Simulation summary

With GGA-PBE, we obtain for monoclinic RbH₂PO₄ in P2₁/c, No. 14 a minimum pair distance r_min around Rb sites of 3.002 angstrom.